Simulation summary

Calculations on a neutral P-on-Pt antisite (site 1 of 4) in Ca2HfPt7P3 in I-4m2 (26-atom cell, from the pure elements) with r2SCAN+D3(BJ)-ATM+SOC (remark: doubtful: it includes the strain energy of another functional's geometry) yield an energy of formation of 2.20 eV. Calculations on the (10$\bar{1}$0) surface plane of Cu$_{3}$Sn in P6$_{3}$/mmc, #194 (t$_{film}$ = 14.3 Å) with HISS (remark: doubtful: it includes the strain energy of another functional's geometry) yield a surface energy per unit area of 1.05 J/m2. With HSE06, we obtain for Mg$_{4}$RhAg$_{3}$ in P4/mmm, #123 a calculated electronic band gap of 0.00 eV. With PBEsol, we obtain for a neutral Al-on-Ag antisite (12-fold site) in Ag2Al in P-62m (27-atom cell) (remark: doubtful) a DOS within ~0.4 eV of E$_{F}$ of 0.292 states/eV per atom.